Computed values

With vdW-DF-cx, we obtain for SbSe in P-3m1, no. 164 a cell volume per atom of 27.2 Å^3/atom.
Calculations on BeAlSiO3N in Pm with r2SCAN yield a cell volume per atom of 10.0 Å^3/atom.
With PBEsol, we obtain for Y3NS in C2/m, no. 12 a cell volume per atom of 20.6 Å^3/atom.
With HSE06, we obtain for GaAl4As5 in P21, no. 4 a cell volume per atom of 22.9 Å^3/atom.